{"formula": "IrO2/3C-SiC(110) Schottky contact", "xc": "r2SCAN with HSE06 band edges", "remark": "this method failed its lab check", "Φ_Bn [eV]": 1.46, "Φ_Bp [eV]": 0.76, "lab value": "IrO2 on SiC (4H): Schottky barrier for electrons 1.64 eV (298 K, as-deposited contact, zero-bias apparent barrier, I-V)"}
{"formula": "TaAl3/6H-SiC(0001) Schottky contact", "xc": "r2SCAN with HSE06 band edges", "remark": "this method failed its lab check", "Φ_Bn [eV]": 1.23, "Φ_Bp [eV]": 1.68}
{"formula": "InBi(001) on top of ZnSiN2(100)", "xc": "r2SCAN+rVV10 with HSE06 band edges", "remark": "this method failed a lab check: a barrier's change between two metals on one substrate", "Φ_Bn [eV]": 2.72, "Φ_Bp [eV]": 2.16}
{"formula": "LaSi/Si(001) Schottky contact, with segregated In", "xc": "r2SCAN with HSE06 band edges", "remark": "this method failed its lab check", "Φ_Bn [eV]": 0.23, "Φ_Bp [eV]": 0.89}
{"formula": "Ti(0001) coating on YF3(010) (β-YF3 structure)", "xc": "r2SCAN+rVV10 with HSE06 band edges", "Φ_Bn [eV]": 3.05}
{"formula": "Ga0.7La0.3O1.5 on a Si substrate", "xc": "r2SCAN with hybrid band edges", "remark": "a learned potential made the glass; this method failed its lab check", "conduction band offset (CBO, Ga0.7La0.3O1.5 relative to Si) [eV]": 0.481, "valence band offset (VBO, barrier for holes) [eV]": 3.467}
{"formula": "Ti3SiC2/4H-SiC(0001) Schottky contact", "xc": "r2SCAN with HSE06 band edges", "remark": "this method failed its lab check", "Φ_Bn [eV]": 1.05, "Φ_Bp [eV]": 2.08, "lab value": "Ti3SiC2 on SiC (4H): Schottky barrier for holes 0.46 eV (1e+20 carriers per cm³, annealed ohmic contact, Al-implanted p-type (Al concentration given), thermionic field emission fit, contact resistivity vs temperature)"}
{"formula": "TaN(100) contact to 1L-ZrSe2", "xc": "r2SCAN+rVV10 with HSE06 band edges", "remark": "this method failed a lab check: a barrier's change between two contacts, against spectra", "Φ_Bn [eV]": 0.23, "Φ_Bp [eV]": 0.812}